{"compound": "Na2HgSe2", "space_group": "No. 139", "method": "r²SCAN", "formation enthalpy [eV atom⁻¹]": -0.87}
{"compound": "InAlN2", "space_group": "No. 156", "method": "GGA-PBE", "formation enthalpy [eV atom⁻¹]": -0.65}
{"compound": "GaAlPSb", "space_group": "No. 25", "method": "TPSS", "formation enthalpy [eV atom⁻¹]": -0.26}
{"compound": "TiRhCoAl", "space_group": "No. 99", "method": "r²SCAN", "formation enthalpy [eV atom⁻¹]": -0.73}
{"compound": "MgZnSe2", "space_group": "No. 160", "method": "GGA-PBE", "formation enthalpy [eV atom⁻¹]": -0.97}
{"compound": "TaW", "space_group": "P4/nmm", "method": "GGA-PBE", "remark": "doubtful: it includes the strain energy of another functional's geometry", "formation enthalpy [eV atom⁻¹]": -0.07}
{"compound": "Ag2CuAl", "space_group": "No. 119", "method": "GGA-PBE", "formation enthalpy [eV atom⁻¹]": -0.05}
{"compound": "FeAg3", "space_group": "Pm-3m", "method": "r²SCAN", "remark": "not the ground state; doubtful: it includes the strain energy of another functional's geometry", "formation enthalpy [eV atom⁻¹]": 0.38}